Simulation summary

We ran GGA-PBEsol on ThNiGe [P6₃/mmc, hexagonal] (partner: Si(111)) and found that its PBEsol-calculated adhesion work with the silicon (111) surface is 2.35 J/m², its Wad/W_coh with Si(111) (PBEsol) is 0.87 and its PBEsol-calculated excess energy per unit area of the interface with Si(111) is 0.67 J/m².